Crystal & Space group & Method & Optical reflectivity R at 450 nm [%] & Optical reflectivity R at 550 nm [%] & Optical reflectivity R at 633 nm [%] & Optical reflectivity R at 650 nm [%] \\
\hline
tetragonal TaNbPdPt & P4mm & r²SCAN & 53 & 57 & 54 & 54 \\